{"formula": "InAl2NP2", "sg": "I-4m2, tetragonal", "xc": "MACE-MPA-0 (machine-learned potential)", "elastic constant C44 [GPa]": 43.09, "Poisson's ratio (Hill average)": 0.333, "Vickers hardness (empirical estimate) [GPa]": 5.883, "longitudinal speed of sound in a polycrystal [km/s]": 6.440, "transverse speed of sound in a polycrystal [km/s]": 3.223, "elastic Debye temperature [K]": 410.3}
{"formula": "Hf2Zr2C (hafnium zirconium carbide)", "sg": "P4/mmm, tetragonal", "xc": "DFT (PBEsol)", "elastic constant C44 [GPa]": 65.79, "Drude plasma energy (mean over directions) [eV]": 3.889, "Drude plasma energy (in the basal plane) [eV]": 3.894, "Drude plasma energy (along c) [eV]": 3.879, "resistivity times mean free path, ρλ (mean over directions) [10⁻¹⁶ Ω m²]": 11.23, "resistivity times mean free path, ρλ (in the basal plane) [10⁻¹⁶ Ω m²]": 11.40}
{"formula": "In5AlN4As2", "sg": "P3m1, trigonal", "xc": "PET-MAD-S 1.6 (machine-learned potential)", "elastic constant C44 [GPa]": 33.18, "Poisson's ratio (Hill average)": 0.326, "Vickers hardness (empirical estimate) [GPa]": 5.965, "longitudinal speed of sound in a polycrystal [km/s]": 5.015, "transverse speed of sound in a polycrystal [km/s]": 2.549, "elastic Debye temperature [K]": 322.4}
{"formula": "intermetallic Nb3MoRu2", "sg": "P4/mmm, tetragonal", "xc": "DFT (PBEsol)", "elastic constant C44 [GPa]": 77.96, "Drude plasma energy (mean over directions) [eV]": 3.759, "Drude plasma energy (in the basal plane) [eV]": 3.938, "Drude plasma energy (along c) [eV]": 3.373, "resistivity times mean free path, ρλ (mean over directions) [10⁻¹⁶ Ω m²]": 12.94, "resistivity times mean free path, ρλ (in the basal plane) [10⁻¹⁶ Ω m²]": 12.16}
{"formula": "Ti4GaGe (titanium gallium germanide)", "sg": "P-6m2, hexagonal", "xc": "hybrid DFT (HSE06)", "elastic constant C44 [GPa]": 83.86, "Poisson's ratio (Hill average)": 0.261, "longitudinal speed of sound in a polycrystal [km/s]": 6.495, "transverse speed of sound in a polycrystal [km/s]": 3.694, "elastic Debye temperature [K]": 488.7}
{"formula": "Al5PSb4", "sg": "R3m, rhombohedral", "xc": "PET-OMat-S (machine-learned potential)", "elastic constant C44 [GPa]": 26.29, "Poisson's ratio (Hill average)": 0.266, "Vickers hardness (empirical estimate) [GPa]": 4.432, "longitudinal speed of sound in a polycrystal [km/s]": 4.894, "transverse speed of sound in a polycrystal [km/s]": 2.765, "elastic Debye temperature [K]": 300.7}
{"formula": "Cs3RbNa2Sb2 (cesium rubidium sodium antimonide)", "sg": "P3m1, trigonal", "xc": "PET-OMAD-S (machine-learned potential)", "elastic constant C44 [GPa]": 7.17, "Poisson's ratio (Hill average)": 0.248, "longitudinal speed of sound in a polycrystal [km/s]": 2.402, "transverse speed of sound in a polycrystal [km/s]": 1.390, "elastic Debye temperature [K]": 131.4}
{"formula": "RbKCd2P2 (rubidium potassium cadmium phosphide)", "sg": "P-3m1, trigonal", "xc": "PET-OMAD-S (machine-learned potential)", "elastic constant C44 [GPa]": 13.76, "Poisson's ratio (Hill average)": 0.229, "longitudinal speed of sound in a polycrystal [km/s]": 3.790, "transverse speed of sound in a polycrystal [km/s]": 2.246, "elastic Debye temperature [K]": 242.8}